Computed values

## perovskite-type RbNbO3 (Amm2, #38)
r2SCAN meta-GGA results
crystal density: 5.45 g/cm3
E_compound − E_competing phases: 28 meV per atom
cohesive energy: 5.84 eV atom⁻¹

## trigonal GaGeSe (P-3m1, #164)
r2SCAN+D4 results
crystal density: 5.08 g/cm3
E_compound − E_competing phases: 9 meV per atom

## IrBe2 (Cmcm)
r2SCAN+rVV10 results
crystal density: 11.64 g/cm3
E_compound − E_competing phases: -58 meV per atom
cohesive energy: 5.71 eV atom⁻¹
DOS at the Fermi level: 0.18 per eV per atom

## monoclinic MgMoO4 (C2/m, #12)
r2SCAN meta-GGA results
crystal density: 2.66 g/cm3
E_compound − E_competing phases: 31 meV per atom
cohesive energy: 5.58 eV atom⁻¹